First-principles data

compound & symmetry & system & functional & remark & result \\
\hline
Mn4FePtNi4 & P4/m & - & r2SCAN+rVV10 & without LO-TO splitting & top optical phonon 294 cm⁻¹ \\
MnAlB & Cmmm & - & MACE-MPA-0 (machine-learned potential) & - & shear modulus (Hill average) 92.95 GPa; Young's modulus (Hill average) 239.1 GPa; Poisson's ratio (Hill average) 0.286; longitudinal speed of sound in a polycrystal 8.207 km/s; transverse speed of sound in a polycrystal 4.493 km/s; elastic Debye temperature 667.7 K \\
NbPb$_{2}$BiO$_{6}$ & #38 & - & DFT (PBEsol) & - & energy of formation -1.71 eV per atom \\
Ga2TeSe4 & I4/m & +2% uniaxial strain along [001], other dimensions held & HSE06 hybrid DFT & - & mean electron mass 0.25 electron masses \\